Simulation summary

At the HSE06@PBE level, iridium diphosphide in P2₁/c shows a theoretical E_g (direct) of 2.200 eV.